Computed values

- cubic VMn7O12 (No. 216): r2SCAN largest atomic moment 4.23 μB, magnetisation 1.61 T, size of the spin polarisation at Fermi level 100 %, lead of parallel spins over the best other order 19 meV per magnetic atom
- orthorhombic FeMn2Nb2B2 (No. 59): r2SCAN largest atomic moment 3.78 μB, magnetisation 0.00 T, size of the spin polarisation at Fermi level 0.0 %, lead of parallel spins over the best other order -193 meV per magnetic atom
- tetragonal IrFeMnO6 (No. 102): r2SCAN largest atomic moment 3.67 μB, magnetisation 0.78 T, size of the spin polarisation at Fermi level 100 %, lead of parallel spins over the best other order 9.9 meV per magnetic atom
- monoclinic IrAuF8 (No. 5): PBE largest atomic moment 0.82 μB, magnetisation 0.13 T, lead of parallel spins over the best other order 0.0 meV per magnetic atom
- rhombohedral PdNiF6 (No. 148): r²SCAN+U largest atomic moment 1.73 μB, magnetisation 0.25 T, lead of parallel spins over the best other order 1 meV per magnetic atom; vs experiment: saturation moment per atom 0.177 μB (LiSbF6 type, 4.2 K, magnetization vs 1/H)
- Fe2NiP (I-4): PBE largest atomic moment 2.23 μB, magnetisation 1.00 T, size of the spin polarisation at Fermi level 31 %, lead of parallel spins over the best other order 41.6 meV per magnetic atom
- tetragonal NiLi3OF3 (No. 123): HSE06 largest atomic moment 1.69 μB, magnetisation 0.00 T, lead of parallel spins over the best other order -86 meV per magnetic atom
- Sr3Pb2Mn5O15 (R-3): r²SCAN+U largest atomic moment 2.65 μB, magnetisation 0.00 T
- RbCo2O4 (I-4): HSE06 largest atomic moment 3.03 μB, magnetisation 0.09 T, lead of parallel spins over the best other order -563 meV per magnetic atom
- tetragonal CuMnSb (No. 129): r2SCAN largest atomic moment 4.13 μB, magnetisation 0.00 T, size of the spin polarisation at Fermi level 0.0 %, lead of parallel spins over the best other order -46.2 meV per magnetic atom; vs experiment: CuMnSb (cubic, F-43m): ordered moment 3.9 μB (for Mn, 4.2 K)
- monoclinic MgFe3O10P2 (No. 14): r²SCAN+U largest atomic moment 3.94 μB, lead of parallel spins over the best other order -63 meV per magnetic atom
- triclinic Mo3V2Li5O10 (No. 1): r²SCAN+U+rVV10 largest atomic moment 1.62 μB, magnetisation 0.00 T, lead of parallel spins over the best other order -161 meV per magnetic atom